DFT results

Ac2FeAlO6 (Fm-3m) by r²SCAN+U, quasi-harmonic to first order → αV/3 (300 K, r2SCAN+U) 11.1 ×10⁻⁶ K⁻¹, r2SCAN+U mean CLTE, 300 K to 1000 K 12.4 ×10⁻⁶ K⁻¹, average Grüneisen parameter at room temperature (r2SCAN+U) 2.30, product of volumetric thermal expansion coefficient and isothermal bulk modulus at room temperature (r2SCAN+U) 6.25 MPa/K
rhombohedral HfNiCl₆ (R3̄) by r²SCAN+U, quasi-harmonic to first order → αV/3 (300 K, r2SCAN+U) 21.0 ×10⁻⁶ K⁻¹, average Grüneisen parameter at room temperature (r2SCAN+U) 1.06, product of volumetric thermal expansion coefficient and isothermal bulk modulus at room temperature (r2SCAN+U) 1.77 MPa/K, coefficient of linear thermal expansion (CLTE) in the a direction at room temperature calculated with r²SCAN+U 24.8 ×10⁻⁶ K⁻¹, coefficient of linear thermal expansion in the b direction at room temperature calculated with r2SCAN+U 24.8 ×10⁻⁶ K⁻¹, axial thermal expansivity d(ln c)/dT at room temperature from r2SCAN+U 13.6 ×10⁻⁶ K⁻¹